First-principles data

r²SCAN predicts that monoclinic Zr₄RhPdP₂ (Pm, #6) has a density of states within about 0.2 eV of the Fermi level of 0.618 states/eV per atom.

PBEsol gives tetragonal BeCu₂F₄ (I4̄2m, #121) (remark: doubtful: the gap is so narrow that the bands may be inverted) an electron effective mass of 0.72 electron masses.

rev-vdW-DF2 predicts that rhombohedral Pt₃PdSe₈ (R3̄m, #166) has a volume of 22 Å³ per atom.

HSE06 predicts that tetragonal Cs₂SF₂Br₄ (I4/mmm, #139) has a volume of 34 Å³ per atom.

BEEF-vdW gives hexagonal HfZrAl (P6₃/mmc, #194) an elastic constant C33 of 195.4 GPa, an elastic constant C44 of 61.85 GPa, a Poisson's ratio (Hill average) of 0.274, a longitudinal speed of sound in a polycrystal of 4.829 km/s, a transverse speed of sound in a polycrystal of 2.693 km/s and an elastic Debye temperature of 327.3 K.

SCAN predicts that trigonal WTiS₂Se₂ (P3m1, #156) has a density of states within about 0.2 eV of the Fermi level of 0.300 states/eV per atom.

rev-vdW-DF2 gives monoclinic SnGeSSe (P2₁/m, #11) (+1% isotropic strain within the (001) plane) a volume of 25 Å³ per atom.

r²SCAN+rVV10 gives trigonal V₂MoSe₄Te₂ (P3m1, #156) a volume of 23 Å³ per atom.